DFT results

harmonic transition-state theory on r2SCAN+rVV10//rev-vdW-DF2 run on the reaction N2H4* → NH2NH* + H* on Ru(10-15) precovered with 1.8 acac per nm², 1.69 nm² cell, acac: acetylacetonate (remark: the same calculation in rev-vdW-DF2 missed its lab check on clean surfaces' barriers) finished: log10 kf(200 °C) in s⁻¹ = 5.4, log10 kf(300 °C) in s⁻¹ = 6.8, log10 kf(400 °C) in s⁻¹ = 7.7, log10(k_rev/s⁻¹) at 300 °C, per site at unit coverages = 3.4